amorphous InGaZnO4 (a-InGaZnO4), O atom (bonded to 1 In, 1 Ga and 1 Zn; 2.84 Å from the defect) at an O vacancy holding one H (charge -1; as H on metal; the missing O was bonded to 3 In and 1 Zn; nearest metals Zn at 1.5 Å, Zn at 1.7 Å, Zn at 1.8 Å, Zn at 2.4 Å and Zn at 3.2 Å); LAK on r2SCAN geometries (remark: such values missed their lab check; a learned potential made the glass; metals trap two of the electrons, and in HSE06 such forms are almost never as stable as charge +1; includes a lasting rearrangement of the glass); electric quadrupole coupling constant C_Q of the O-17 nucleus: -3.56 MHz